First-principles data

amorphous HfO<sub>2</sub> surface with an OH density of 6.7 nm⁻², reaction [C2H3O2]* + Hf(NO3)4 → NO3* + [C2H3O2]Hf(NO3)3* at a full inhibitor layer of acetic acid (bound by AcOH + OH* → C2H3O2* + H2O; 6.7 per nm²), less one molecule per cell,, 1.19 nm² cell, gas at 10 Pa by transition-state theory on rev-vdW-DF2//r²SCAN+rVV10 (remark: not checked against measurements; from a constrained structure, not a true saddle; one patch of a glass that a learned potential made; the product can fall back, so it assumes a further step that takes 1 s; with estimated vibrations) → log10 of the site-normalized net reaction rate in s⁻¹ at 150 °C, with competing channels neglected -14.2, log10 of the site-normalized net reaction rate in s⁻¹ at 250 °C, with competing channels neglected -14.5, log10 of the site-normalized net reaction rate in s⁻¹ at 350 °C, with competing channels neglected -14.8
bare tungsten(110), reaction [C4H9S]* + AlCl3 → Cl* + [C4H9S]AlCl2* at a full inhibitor layer of butanethiol (bound by BuSH → C4H9S* + ½ H2; 6.1 per nm²), 1.48 nm² cell, gas at 10 Pa by transition-state theory on rev-vdW-DF2//r²SCAN+rVV10 (remark: not checked against measurements; from a constrained structure, not a true saddle; other bonds change too; the top may be a constrained point on the way into the layer; with estimated vibrations) → log10 of the site-normalized net reaction rate in s⁻¹ at 150 °C, with competing channels neglected -31.5, log10 of the site-normalized net reaction rate in s⁻¹ at 250 °C, with competing channels neglected -25.3, log10 of the site-normalized net reaction rate in s⁻¹ at 350 °C, with competing channels neglected -21.1
bare ruthenium(10-10), reaction Hf(NMe2)4 → C8H23HfN4* + H* (by C-H scission; Hf(NMe2)4 = tetrakis(dimethylamido)hafnium), 0.92 nm² cell, gas at 10 Pa by transition-state theory on rev-vdW-DF2//r²SCAN+rVV10 (remark: this method missed its lab check on sticking probabilities; crowded by its periodic images; its electronic state is in doubt; r2SCAN+rVV10's magnetism here may be an artefact) → log10 of the site-normalized net reaction rate in s⁻¹ at 150 °C, with competing channels neglected 4.1, log10 of the site-normalized net reaction rate in s⁻¹ at 250 °C, with competing channels neglected 4.1, log10 of the site-normalized net reaction rate in s⁻¹ at 350 °C, with competing channels neglected 4.0, log10 of the site-normalized net reaction rate in s⁻¹ at 450 °C, with competing channels neglected 4.0
NH-covered TiN(111) with one group on every site that the next nitrogen layer would occupy, reaction N-H* + MoF6 → N-MoF5* + HF, 0.93 nm² cell, gas at 10 Pa by transition-state theory on r²SCAN+rVV10 (remark: this method missed its lab check on sticking probabilities; crowded by its periodic images; the adsorbed molecule is an ion) → log10 of the site-normalized net reaction rate in s⁻¹ at 150 °C, with competing channels neglected -7.9, log10 of the site-normalized net reaction rate in s⁻¹ at 250 °C, with competing channels neglected -4.3, log10 of the site-normalized net reaction rate in s⁻¹ at 350 °C, with competing channels neglected -1.9, log10 of the site-normalized net reaction rate in s⁻¹ at 450 °C, with competing channels neglected -0.1
methylated amorphous SiO2 (a model of SiOCH), with 2.8 Si-CH3 and 1.4 OH per nm², carrying the product of O-H* + MoCp2H2 → O-MoH2(C5H5)* + CpH, reaction MoH2(C5H5)* + H2 → MoH3(C5H5)* + H* (with that H on an atom that held the fragment), 1.45 nm² cell, gas at 10 Pa by transition-state theory on rev-vdW-DF2//r²SCAN+rVV10 (remark: not checked against measurements; one patch of a glass that a learned potential made; the product can fall back, so it assumes a further step that takes 1 s; the slab may have a lower form; with estimated vibrations) → log10 of the site-normalized net reaction rate in s⁻¹ at 150 °C, with competing channels neglected -26.1, log10 of the site-normalized net reaction rate in s⁻¹ at 250 °C, with competing channels neglected -23.2, log10 of the site-normalized net reaction rate in s⁻¹ at 350 °C, with competing channels neglected -21.4, log10 of the site-normalized net reaction rate in s⁻¹ at 450 °C, with competing channels neglected -20.0
bare Cu(111), reaction [C3H2N2]H* + Ru(EtCp)2 → [C3H2N2]Ru(EtCp)* + EtCpH (Ru(EtCp)2 = bis(ethylcyclopentadienyl)ruthenium) at a full inhibitor layer of imidazole (bound by imidazole → C3H3N2* + ½ H2; 6.1 per nm²), less one molecule per cell,, 1.48 nm² cell, gas at 10 Pa by transition-state theory on optB88-vdW//r²SCAN+rVV10 (remark: not checked against measurements; a higher saddle may lie on the way; a spectator ligand has slipped on or left its metal; an unconfirmed saddle; the separated products may be too high; with estimated vibrations) → log10 of the site-normalized net reaction rate in s⁻¹ at 150 °C, with competing channels neglected -32.5, log10 of the site-normalized net reaction rate in s⁻¹ at 250 °C, with competing channels neglected -26.4, log10 of the site-normalized net reaction rate in s⁻¹ at 350 °C, with competing channels neglected -22.2
amorphous Al<sub>2</sub>O<sub>3</sub> surface with an OH density of 7.2 nm⁻², reaction O-H* + ZnEt2 → O-ZnEt* + C2H6 (ZnEt2 = diethylzinc) at a full inhibitor layer of (dimethylamino)trimethylsilane (bound by SiMe3(NMe2) + H* → SiC3H9* + C2H7N; 2.7 per nm²), 1.11 nm² cell, gas at 10 Pa by transition-state theory on rev-vdW-DF2//r²SCAN+rVV10 (remark: not checked against measurements; one patch of a glass that a learned potential made; the slab has a lower form; with estimated vibrations) → log10 of the site-normalized net reaction rate in s⁻¹ at 150 °C, with competing channels neglected -2.5, log10 of the site-normalized net reaction rate in s⁻¹ at 250 °C, with competing channels neglected -2.2, log10 of the site-normalized net reaction rate in s⁻¹ at 350 °C, with competing channels neglected -2.0
hydrogen-terminated silicon (110) surface with one H atom on each topmost Si, reaction Si-H* + Hf(MeCp)2Me(OMe) → Si-Hf(MeCp)2Me* + MeOH (Hf(MeCp)2Me(OMe) = methoxo(methyl)bis(methylcyclopentadienyl)hafnium), 1.25 nm² cell, gas at 10 Pa by transition-state theory on rev-vdW-DF2//r²SCAN+rVV10 (remark: this method missed its lab check on sticking probabilities; a lower path may exist; the saddle may be that of another motion; with estimated vibrations) → log10 of the site-normalized net reaction rate in s⁻¹ at 150 °C, with competing channels neglected -23.5, log10 of the site-normalized net reaction rate in s⁻¹ at 250 °C, with competing channels neglected -19.5, log10 of the site-normalized net reaction rate in s⁻¹ at 350 °C, with competing channels neglected -16.8, log10 of the site-normalized net reaction rate in s⁻¹ at 450 °C, with competing channels neglected -14.7
hydroxylated rutile SnO<sub>2</sub>(110), with 4.7 terminal OH and 4.7 bridging OH per nm², reaction O-H* + Ru(dmbd)(CO)3 → O-Ru(CO)3(dmbd·H)* (Ru(dmbd)(CO)3 = tricarbonyl(2,3-dimethylbutadiene)ruthenium), 1.29 nm² cell, gas at 10 Pa by transition-state theory on optB88-vdW//r²SCAN+rVV10 (remark: r2SCAN+rVV10 missed its lab check on sticking probabilities; other bonds change too; sensitive to the slab's thickness; the product can fall back, so it assumes a further step that takes 1 s; the saddle may be that of another motion; with estimated vibrations) → log10 of the site-normalized net reaction rate in s⁻¹ at 150 °C, with competing channels neglected -9.2, log10 of the site-normalized net reaction rate in s⁻¹ at 250 °C, with competing channels neglected -10.3, log10 of the site-normalized net reaction rate in s⁻¹ at 350 °C, with competing channels neglected -11.0, log10 of the site-normalized net reaction rate in s⁻¹ at 450 °C, with competing channels neglected -11.5